{"compound": "Nb4N3", "space_group": "I4/mmm", "system": "O bound to the N vacancy, most stable of the nonequivalent N vacancy sites, O neighboring 6 Nb", "method": "r²SCAN", "nearest O–Nb separation [Å]": 2.23, "O offset from the closest perfect-lattice N position (a vacancy) [Å]": 0.00}